First-principles data

Cd8Te3Se5 (Cm) / HSE / theoretical minimum direct energy gap 1.216 eV
C₅H₄P₂O₃Se₂ (P1̄) / GW (G0W0 from r²SCAN) / theoretical minimum direct energy gap 3.741 eV
Cd₆SnS₃Se₄ (Cm) / HSE (remark: doubtful) / theoretical minimum direct energy gap 1.524 eV
Pb2CdSeO6 (Fm-3m) / DFT-LDA / theoretical minimum direct energy gap 0.451 eV
BaCaAsH (P63mc) / evGW0@PBEsol / theoretical minimum direct energy gap 2.735 eV
AuSb₃O₆ (P2/m) / DFT-LDA / theoretical minimum direct energy gap 0.619 eV
carbonyl sulfide (R3m), under an applied pressure of 2 GPa / QSGW / theoretical minimum direct energy gap 8.958 eV
Sr₄ZnCdGe₄O₂S₁₂ (P4̄) / HSE / theoretical minimum direct energy gap 3.670 eV / modulus of rigidity (Hill average) 20.84 GPa / Young's modulus (Voigt–Reuss–Hill average) 54.08 GPa / single-crystal elastic constant C11 78.60 GPa / single-crystal elastic constant C12 34.30 GPa / single-crystal elastic constant C13 24.00 GPa
CsRb₃P₂Br₁₀ (Pmm2) / DD-PBE0 / theoretical minimum direct energy gap 4.370 eV
Pb₆S₂SeTe₃ (C2/m), +1.5% (001) biaxial strain, out-of-plane dimension fixed / MN12-SX / theoretical minimum direct energy gap 1.404 eV / median photon energy hν for optical transitions 3.075 eV
sodium chloride, +1.5% (110) biaxial strain / r²SCAN / theoretical minimum direct energy gap 5.940 eV; vs experimental value: unstrained NaCl (Fm-3m): band gap = 8.6 eV (298 K)
Ca₅P₈ (C2/m), +2% (001) biaxial strain, out-of-plane dimension fixed / r²SCAN / theoretical minimum direct energy gap 1.530 eV
cytosine monohydrate (C₄H₇N₃O₂) / DD-RSH-CAM / theoretical minimum direct energy gap 7.356 eV
C₃H₂₀N₄Se₁₀ (Fmm2), using the C₃H₂₀N₄S₁₀ cell parameters / DFT-LDA / theoretical minimum direct energy gap 1.198 eV
ordered Cd₀.₆Hg₀.₄Se (Imm2) / HSE / theoretical minimum direct energy gap 0.766 eV
In₂Al₃Ga₃P₆Sb₂ (Cm) / HSE / theoretical minimum direct energy gap 0.602 eV